First-principles data

Task: estimate the HSEsol result for SrCaPd2In4Si2 (C2).
Answer: volume 21.6 Å3/atom

Q: What does r2SCAN give for U2N2Te (P-3m1)?
A: The average DOS within approximately ±0.2 eV of the Fermi level is 0.832 states/eV per atom, the electron spin polarization in an energy window around EF is 99.98 % and the maximum atom-resolved spin moment is 1.612 μ_B.

Q: What does N12 give for Pt2Si3 (P-4c2)?
A: The average DOS within approximately ±0.4 eV of the Fermi level is 0.391 states/eV per atom.

Q: What does vdW-DF3-opt2 give for Ru2NiAl2 (I4mm) (+2.4% uniaxial strain along [001], other dimensions held)?
A: The average DOS within approximately ±0.2 eV of the Fermi level is 1.154 states/eV per atom.

Q: What does PBEsol give for ordered ZnTe0.25S0.25Se0.5 (Cm)?
A: The CBM effective mass is 0.11 m_0.

Q: What does r2SCAN give for Cu2GaMnSe4 (I-42m)?
A: The E_form is -0.58 eV per atom.

Task: estimate the PBEsol result for Cu2SnTe3 (Cm) (Cm order).
Answer: average DOS within approximately ±0.4 eV of the Fermi level 0.371 states/eV per atom and energy per atom referenced to the Imm2 atomic arrangement 33.68 meV atom⁻¹

Task: estimate the r2SCAN+D3(BJ) result for C16H30Si2 (P-1) (at 2 GPa) (remark: doubtful).
Answer: CBM effective mass 3.66 m_0

Q: What does HSE06 give for LiCd2InSe4 (I-42m) (+1.5% biaxial strain in the (001) plane)?
A: The CBM effective mass is 0.17 m_0.

Q: What does r2SCAN give for Nb2W4C3N3 (P3m1)?
A: The elastic stiffness constant C33 is 819.5 GPa, the elastic stiffness constant C44 is 210.3 GPa, the polycrystalline Poisson's ratio ν (Hill average) is 0.241, the vL (polycrystal) is 7.145 km s⁻¹, the polycrystalline shear wave velocity is 4.172 km s⁻¹ and the θD from elastic constants is 627.1 K.

Task: estimate the r2SCAN result for MgCN2 (R-3m) (-1.5% biaxial strain in the (11-20) plane, other dimensions held).
Answer: hole effective mass (harmonic mean over directions) 1.159 m_0, total energy per atom referenced to zero strain 5.342 meV atom⁻¹ and average in-plane normal stress (+ tensile, − compressive) -5.434 GPa

Q: What does r2SCAN give for Ba3Ti2O7 (Imm2) (-3% biaxial strain in the (010) plane)?
A: The computed band gap Eg is 2.42 eV.

Task: estimate the SevenNet-0 (machine-learned potential) result for CuSbF6 (P3m1).
Answer: energy per atom referenced to the R-3 atomic arrangement 27.53 meV atom⁻¹

Task: estimate the PBEsol result for K2AlH5 (P4/mmm).
Answer: elastic stiffness constant C13 11.23 GPa, elastic stiffness constant C33 68.00 GPa, elastic stiffness constant C44 17.05 GPa, polycrystalline Poisson's ratio ν (Hill average) 0.205, vL (polycrystal) 5.306 km s⁻¹ and polycrystalline shear wave velocity 3.231 km s⁻¹

Task: estimate the PBEsol result for Ag4SnBi (F-43m) (remark: without LO-TO splitting).
Answer: top zone-centre optical mode 223 cm⁻¹

Task: estimate the PBEsol result for Hg3Be2S5 (R3m).
Answer: E_form -0.40 eV per atom

Q: What does PBEsol give for MgSc2S4 (Fd-3m) (+3% uniaxial strain along [001])?
A: The total energy per atom referenced to zero strain is 2.643 meV atom⁻¹ and the σ_uniaxial (tensile > 0) is 1.475 GPa.

Q: What does r2SCAN give for GeTiO3 (Amm2)?
A: The hole effective mass (harmonic mean over directions) is 0.695 m_0.

Q: What does MS-B86bl give for Fe2Ir2Co2GaSi (P-4m2)?
A: The computed band gap Eg is 0.00 eV.

Task: estimate the rVV10 result for CdBiI (P21/m).
Answer: volume 36.7 Å3/atom

Task: estimate the mBEEF result for Mg2Co2Si3 (C2/m).
Answer: average DOS within approximately ±0.2 eV of the Fermi level 0.294 states/eV per atom

Task: estimate the Stillinger-Weber (force field) result for CdHg7S6Se2 (P3m1).
Answer: lowest q = 0 optical phonon frequency ν_opt (minus sign if imaginary) 20.13 cm⁻¹

Q: What does DD-RSH-CAM give for CsSr2BiO5 (Immm) (on the lattice of RbSr2BiO5)?
A: The computed Eg (direct) is 4.359 eV.

Q: What does LDA give for BaZn2Si2O7 (Cmcm)?
A: The CBM effective mass is 0.41 m_0.